Simulation summary

a Nb3Ge contact to SiGe(110) was studied in r2SCAN with HSE06 band edges, where its electron barrier equals 0.54 eV and its hole barrier equals 0.50 eV.
P63mc AlN(10-10) on Pnma SrCaGe(100) was studied in r2SCAN+rVV10, where its work of separation equals 1.68 J/m², its shortest distance across equals 2.38 Å and its interface dipole equals 1.20 eV.